LAK on r²SCAN geometries run on indium gallium oxide (amorphous, 1 In per 5 Ga), O atom (bonded to 1 In and 2 Ga; 3.22 Å from the defect) at interstitial H (charge +1; as a hydroxyl; nearest metals Ga at 2.4 Å, Ga at 2.5 Å, Ga at 2.6 Å, In at 2.8 Å and Ga at 2.8 Å) (remark: such values missed their lab check; a learned potential made the glass) finished: ¹⁷O quadrupolar coupling constant C_Q = 4.90 MHz